Computed values

the gas-phase dissociative ionization e⁻ + ZrCl(NMe2) → ZrCl⁺ + NMe2 + 2 e⁻ was studied in PBE0-D3(BJ)//ωB97X-D3(BJ) (remark: not checked against measurements; a ground state's spin is unsure), where its 0 K thermochemical threshold energy equals 10.53 eV.